Calculated properties

PBEsol gives Pb2Si2Ge3C (space group Fmm2) an E_form of 0.43 eV per atom. r²SCAN+D3(BJ) gives an ultrathin sheet of arsenic(III) telluride (As2Te3) (space group C2/m) (3-layer stack) an electron affinity χ of 4.26 eV. HSE06+D3(BJ) gives KNa2AuO (space group P4/mmm) a calculated E_gap of 1.63 eV. r²SCAN+rVV10 gives the (101) surface of cobalt distannide (CoSn2) (space group I4/mcm) (d_slab = 8.2 Å) a work function of 4.44 eV. r²SCAN+D3(BJ) gives the (001) surface of rock-salt GeC (space group Fm-3m) (10.8 Å film) a work function of 4.59 eV. PBEsol predicts that a neutral Co vacancy (site 2 of 2) in Co2PtCu2Al5 (space group P4mm) (vs. pure elements, 40 atoms/cell) has a defect formation energy of 1.18 eV. SevenNet-0 (machine-learned potential) predicts that the (010) surface of monoclinic HfO2 (space group P21/c) (5.2 Å film) has a specific surface energy of 2.29 J/m². LDA gives TiTaSi4 (space group P21/m) a density of electronic states g(E) within roughly 0.4 eV on either side of the Fermi level of 0.426 states/eV per atom. LDA predicts that a KCdSb(100) slab (space group P4/nmm) (d_slab = 11.9 Å) (remark: doubtful: it includes the strain energy of another functional's geometry) has a specific surface energy of 0.45 J/m². PBE gives a Hf dopant on a Ti site in C54 titanium disilicide (8.33% Hf doping) a unit-cell parameter a of 4.825 Å, a unit cell dimension b of 8.292 Å, a lattice constant c of 8.603 Å, an average bond length at the dopant site (10 nearest neighbors) of 2.741 Å and a ΔV_atom/V_atom of 1.270 %. PBE+D4 gives a BiCuSeO(100) slab (space group P4/nmm) (d_slab = 5.8 Å) a work function of 3.85 eV. WC gives Sr2InSbN4 (space group C2/m) (remark: doubtful: it includes the strain energy of another functional's geometry) an E_form of -0.50 eV per atom. vdW-DF2 gives Ru3RhCo2Al6 (space group Cmmm) an E_form of -0.73 eV per atom. PET-OMAD-S (machine-learned potential) gives GaBAl2N2P2 (space group Pm) a VRH shear modulus G of 73.82 GPa, a Young's modulus (Voigt–Reuss–Hill average) of 187.9 GPa, a max. Γ phonon freq. (computed cell) of 824.5 cm^-1, an alloy formation enthalpy from the Pmc21 parent compounds GaAlNP and BAlNP of 36.11 meV per atom, a ν_H of 0.273 and a H_V (empirical estimate) of 11.15 GPa. PBE gives Pr2Ni2I (space group P63/mmc) an E_form of -0.74 eV per atom. PBE gives Mg5In (space group P-62m) a density of electronic states g(E) within roughly 0.4 eV on either side of the Fermi level of 0.386 states/eV per atom.